Calculated properties

- RuCo2CuAl4(1 0 0) surface [I4/mmm, No. 139], 3.9 Å thick film: r²SCAN (remark: doubtful) electronic DOS in a window of about ±0.2 eV centered on the Fermi energy 0.236 states/eV per atom
- TiIrCoAl(1 1 0) surface [P4mm, No. 99], 4.3 Å thick film: SG4 electronic DOS in a window of about ±0.2 eV centered on the Fermi energy 0.758 states/eV per atom